Task: estimate the PBE0-D3(BJ)/SMD//B3LYP-D4 result for neutral aqueous hydrolysis of SiF3–Ge(SiH3)3 (a cluster mimicking SiGe) at the Si–Ge bond (microsolvated by 3 additional waters, in pure water, associative channel) (remark: this method missed its lab check; the change with temperature is unreliable; ωB97M-V's barriers for Ge and SiGe are far above those from measured etch rates).
Answer: base-10 logarithm of the per-bond Eyring rate (s⁻¹) in neat water at 80 °C 3.4 and base-10 logarithm of the per-bond Eyring rate (s⁻¹) in neat water at 160 °C 3.7